Calculated properties

In2Ga2AsP3 (space group R3m), at 0.5 GPa by r2SCAN0 => calculated VBM–CBM gap 1.62 eV
AgIrS2 (space group No. 166) by DFT (PBEsol) => calculated VBM–CBM gap 0.74 eV
Al5P3O3 (space group No. 25) by HSE06 hybrid DFT => calculated VBM–CBM gap 1.46 eV
Cs2MgH4 (space group No. 139) by evGW@r2SCAN => calculated VBM–CBM gap 5.88 eV